DFT results

Within r2SCAN+rVV10, the (201) surface of SnI2Br2 (C2/c) is found to have a surface energy per unit area of 0.11 J m-2. Within r²SCAN, the (110) Fe$_2$Be surface (#140) is found to have a surface energy per unit area of 2.73 J m-2.